Simulation summary

Within HSE06, ordered ZrAl0.5In0.5 (#139) (at the lattice parameters of Zr2ZnIn) is found to have a density of states within about 0.2 eV of the Fermi level of 0.533 states/eV per atom and a mean Fermi velocity of 5.681 10⁵ m/s.
V2Nb5 (#166) was studied in MACE-MPA-0 (machine-learned potential), where its lowest optical phonon at the zone centre (negative if imaginary) equals 107.4 cm⁻¹.
Within BLYP, YLaSi2 (#38) is found to have a density of states within about 0.2 eV of the Fermi level of 0.788 states/eV per atom and a mean Fermi velocity of 2.845 10⁵ m/s.
Cs2SrSn2Se4 (#12) was studied in PBEsol, where its volume equals 33.9 Å³/atom.
Within SevenNet-l3i5+D3(BJ) (machine-learned potential), TiSb2O6F2 (#147) (remark: without LO-TO splitting) is found to have a highest zone-center phonon of 817 cm-1.
CaMg7O8 (#156) was studied in r2SCAN, where its static dielectric constant equals 6.1.
MoWSe2Te2 (#187) was studied in rVV10, where its shear modulus (Hill average) equals 30.15 GPa, its Young's modulus (Hill average) equals 74.08 GPa, its elastic constant C11 equals 142.8 GPa, its elastic constant C12 equals 33.55 GPa and its elastic constant C13 equals 14.05 GPa.
VCo (#221) was studied in HISS, where its volume equals 12.6 Å³/atom.
BaCa2Zn3O3S3 (#146) was studied in WC, where its electron effective mass equals 0.24 m_e.
BaZrCu (#129) was studied in MACE-MPA-0 (machine-learned potential) (remark: doubtful: it relaxed to a cell whose proportions differ from the given one's by over 8%), where its volume equals 29.2 Å³/atom.
TaNi (#63) was studied in r2SCAN (remark: without LO-TO splitting), where its highest zone-center phonon equals 289 cm-1.
Hf4CN3 (#139) was studied in LDA, where its density of states within about 0.2 eV of the Fermi level equals 0.258 states/eV per atom.
H-phase Ti2AlN was studied in LDA, where its volume equals 12.6 Å³/atom.
LaYCN2O2 (#156) (at 20 GPa) was studied in HSE06, where its calculated smallest direct gap equals 5.390 eV.
TlCuS (P4/nmm) (on the lattice of TlCuSe) was studied in rVV10 (remark: without LO-TO splitting), where its highest zone-center phonon equals 223 cm-1.
Within MACE-MPA-0+D3(BJ) (machine-learned potential), As4Te4SeS (P2/m) is found to have a volume of 26.5 Å³/atom.
RbFeSe2 (C2/c) (+1.6% biaxial strain in the (010) plane) was studied in MACE-MPA-0 (machine-learned potential), where its highest zone-centre vibration of the computed cell equals 254.7 cm⁻¹, its energy relative to the unstrained cell equals 1.266 meV/atom and its mean in-plane stress, positive in tension equals 0.430 GPa.
Within PBEsol, TaVTi4Ga2 (I4/mmm) is found to have a lowest optical phonon at the zone centre (negative if imaginary) of 78.78 cm⁻¹.
SnPtO4 (#109) was studied in r2SCAN, where its volume equals 11.5 Å³/atom.
Within LDA, In2Al3P5 (I-4m2) is found to have a formation energy of -0.44 eV/atom.
Zn5Se3STe (Cm) was studied in r2SCAN, where its static dielectric constant equals 9.7.
Within BEEF-vdW, HfVSi2O7 (C2) (at 1.5 GPa) is found to have a volume of 11.8 Å³/atom.
Within BEEF-vdW, Sr2Pd3O5 (#65) is found to have a formation energy of -1.37 eV/atom.
CaZn3Se3Te (#160) was studied in r²SCAN+D3(BJ)-ATM (remark: doubtful: it includes the strain energy of another functional's geometry), where its formation energy equals -0.98 eV/atom.